Calculated properties

formula, symmetry, system, method, result
Mg2Zn3Ga4, "Fmmm, no. 69", "substitutional cadmium impurity at the gallium site, 1 out of 16", PET-OMat-S (machine-learned potential), substitution energy 0.04 eV
NaTi7Al4N4, "P-3m1, no. 164", middle impurity pair, PET-OMAD-S (machine-learned potential), interaction energy of the pair (negative for attraction) 0.341 eV
Ta2RhC, "R-3m, no. 166", "substitutional molybdenum impurity at the tantalum site, 1 out of 14", r2SCAN meta-GGA, substitution energy 1.04 eV
Sc8C3O, R-3m, "Ta substituting for Sc (next to 3 C), 1 in 16", HSE06 hybrid DFT, density of states within about 0.4 eV of the Fermi level 0.448 states/eV per atom
ordered InP0.625As0.375, "P3m1, no. 156", "substitutional silicon impurity at the phosphorus site (site 5 of 5), 1 out of 15", r2SCAN meta-GGA, substitution energy 1.86 eV
Sc2AsSe, "P4/mmm, no. 123", "neutral arsenic monovacancy, 32-atom supercell, referenced to the pure elements", GGA-PBEsol, formation energy 3.27 eV
V3Al, "Pm-3n, no. 223", "substitutional iron impurity at the aluminum site, 1 out of 8", SCAN+rVV10, density of states within about 0.4 eV of the Fermi level 1.115 states/eV per atom; spin polarisation near the Fermi level -11.95 %; net spin moment of the cell 10.77 μB; largest spin moment on one atom 1.872 μB
PtCu3, "I4/mmm, no. 139", "substitutional gold impurity at the copper site (site 2 of 2), 1 out of 24", GGA-PBEsol, density of states within about 0.4 eV of the Fermi level 0.393 states/eV per atom